Simulation summary

Crystal; Space group; System; Method; Remark; Result
Si2CGe; C2; (100) surface, 12.0 Å film; r2SCAN; -; "average distance from each atom to its closest neighbor 1.999 angstrom; height difference between the highest and lowest nuclei in the film 11.52 angstrom; shortest interatomic distance 1.792 angstrom"
CsInBr3; R-3; (10-10) surface, 7.0 Å film; PBEsol; -; "average distance from each atom to its closest neighbor 2.847 angstrom; height difference between the highest and lowest nuclei in the film 7.507 angstrom; shortest interatomic distance 2.497 angstrom"
Bi4Pt2Rh; -; (001) slab, ca. 12 Å thick, in the ordered crystal's own setting, outermost Bi sites occupied by Sb; PBEsol; -; "average distance from each atom to its closest neighbor 2.654 angstrom; vertical distance between the top and bottom atoms 11.02 angstrom; substituent–host NN distance in the slab 2.559 angstrom"
Cu2Ni3Co(0001) slab; P-3m1; 18.2 Å thick film; PBEsol; -; "average distance from each atom to its closest neighbor 2.440 angstrom; height difference between the highest and lowest nuclei in the film 16.27 angstrom; shortest interatomic distance 2.407 angstrom"
AuPt4(110) slab; I4/m; 13.3 Å thick film; r2SCAN; -; "average distance from each atom to its closest neighbor 2.690 angstrom; height difference between the highest and lowest nuclei in the film 12.09 angstrom; shortest interatomic distance 2.615 angstrom"
IrLi2Si3(10-10) slab; P63/mmc; 12.9 Å thick film; r2SCAN; -; "average distance from each atom to its closest neighbor 2.519 angstrom; height difference between the highest and lowest nuclei in the film 11.55 angstrom; shortest interatomic distance 2.368 angstrom"
Al2Ti(010) slab; Pmmn; 3.7 Å thick film; r2SCAN; -; "average distance from each atom to its closest neighbor 2.665 angstrom; height difference between the highest and lowest nuclei in the film 2.185 angstrom; shortest interatomic distance 2.636 angstrom"
CuCaAs(10-10) slab; P-62m; 17.5 Å thick film; r2SCAN; -; "average distance from each atom to its closest neighbor 2.677 angstrom; height difference between the highest and lowest nuclei in the film 16.81 angstrom; shortest interatomic distance 2.526 angstrom"
ordered In0.4Ga0.6As0.2Sb0.8(100) slab; Imm2; 8.7 Å thick film; r2SCAN; -; "average distance from each atom to its closest neighbor 2.629 angstrom; height difference between the highest and lowest nuclei in the film 7.721 angstrom; shortest interatomic distance 2.435 angstrom"
CoCl3 (cobalt trichloride); R-3; free-standing 2D crystal, layer number N = 1; r²SCAN+rVV10; -; "average distance from each atom to its closest neighbor 2.237 angstrom; vertical distance between the top and bottom atoms 2.534 angstrom; cell length a 5.713 angstrom"
SnO (stannous oxide); P212121; (010) surface, 8.2 Å thick film; HSE06; -; "average distance from each atom to its closest neighbor 2.027 angstrom; height difference between the highest and lowest nuclei in the film 7.483 angstrom; shortest interatomic distance 1.970 angstrom"
Ga3AlBAs5; Cm; (010) surface, 5.8 Å film; HSE06; -; "average distance from each atom to its closest neighbor 2.290 angstrom; height difference between the highest and lowest nuclei in the film 4.504 angstrom; shortest interatomic distance 2.036 angstrom"
In5Hf6Sb(010) slab; Cmmm; 13.2 Å thick film; r2SCAN; -; "average distance from each atom to its closest neighbor 3.051 angstrom; height difference between the highest and lowest nuclei in the film 11.84 angstrom; shortest interatomic distance 2.994 angstrom"
Al2V5(100) slab; C2/m; 4.6 Å thick film; r2SCAN; -; "average distance from each atom to its closest neighbor 2.426 angstrom; height difference between the highest and lowest nuclei in the film 3.215 angstrom; shortest interatomic distance 2.193 angstrom"
InZn2Ba4(10-11) slab; R-3m; 14.6 Å thick film; r2SCAN; -; "average distance from each atom to its closest neighbor 3.448 angstrom; height difference between the highest and lowest nuclei in the film 13.83 angstrom; shortest interatomic distance 3.283 angstrom"
Al5Co4Ir(100) slab; Cmmm; 8.1 Å thick film; r2SCAN; -; "average distance from each atom to its closest neighbor 2.434 angstrom; height difference between the highest and lowest nuclei in the film 6.332 angstrom; shortest interatomic distance 2.383 angstrom"
Al4Fe3Mn2; -; (10-10) slab, ca. 14 Å thick, in the ordered crystal's own setting, outermost Al sites occupied by Si; PBEsol; -; "average distance from each atom to its closest neighbor 2.377 angstrom; vertical distance between the top and bottom atoms 13.05 angstrom; substituent–host NN distance in the slab 2.364 angstrom"
PdBaGe(001) slab; P213; 13.5 Å thick film; r2SCAN; -; "average distance from each atom to its closest neighbor 2.666 angstrom; height difference between the highest and lowest nuclei in the film 11.99 angstrom; shortest interatomic distance 2.388 angstrom"
Nb2ScB4(010) slab; Immm; 8.4 Å thick film; r2SCAN; -; "average distance from each atom to its closest neighbor 2.055 angstrom; height difference between the highest and lowest nuclei in the film 6.893 angstrom; shortest interatomic distance 1.795 angstrom"
Al4FeMn(101) slab; P4/mmm; 5.6 Å thick film; PBEsol; doubtful; "average distance from each atom to its closest neighbor 2.527 angstrom; height difference between the highest and lowest nuclei in the film 4.857 angstrom; shortest interatomic distance 2.464 angstrom"
Be2MgTe3(010) slab; Cc; 6.3 Å thick film; HSE06; -; "average distance from each atom to its closest neighbor 2.434 angstrom; height difference between the highest and lowest nuclei in the film 4.308 angstrom; shortest interatomic distance 2.347 angstrom"
AuAgTe(001) slab; C2/m; 16.7 Å thick film; PBEsol; -; "average distance from each atom to its closest neighbor 2.675 angstrom; height difference between the highest and lowest nuclei in the film 15.12 angstrom; shortest interatomic distance 2.633 angstrom"
FeB; Cmcm; (100) surface, 4.2 Å film; PBEsol; -; "average distance from each atom to its closest neighbor 1.929 angstrom; height difference between the highest and lowest nuclei in the film 2.771 angstrom; shortest interatomic distance 1.772 angstrom"
BiAuSr2; -; (110) slab, around 8 angstroms thick, outermost bismuth swapped out for antimony; PBEsol; -; "average distance from each atom to its closest neighbor 3.281 angstrom; vertical distance between the top and bottom atoms 5.646 angstrom; substituent–host NN distance in the slab 3.370 angstrom"